HSE06 hybrid DFT run on Pb4SeTe3 (P-1), In substituting for Pb (next to 1 Se and 5 Te), 1 in 16 finished: calculated energy gap between occupied and unoccupied states = 0.000 eV
r2SCAN meta-GGA run on As₈CdHg₃ (C222) finished: average distance from Hg to its 4 nearest neighbors = 2.749 angstrom
GGA-PBEsol run on chalcopyrite zinc tin arsenide, iron substituting for tin, site fraction 1/10 (remark: doubtful: the moment doesn't fit the electron count, so bands are partly filled on this k-mesh) finished: M_tot per cell = 3.75 μB, largest single-site spin moment (m_max) = 2.826 μB
GGA-PBEsol run on Ni₅Ta (F4̄3m), neutral nickel-on-tantalum antisite, simulation box of 24 atoms finished: N(E) within ~0.4 eV of EF = 1.263 states/eV per atom, degree of spin polarisation around EF = -2.66 %